DFT results

compound & space group & case & theory & defect formation energy [eV] \\
\hline
GaB$_{2}$As$_{3}$ & #156 & F$_\text{i}^{0}$ center, 36-atom cell, from the pure elements & PET-MAD-S 1.6 (machine-learned potential) & -2.00 \\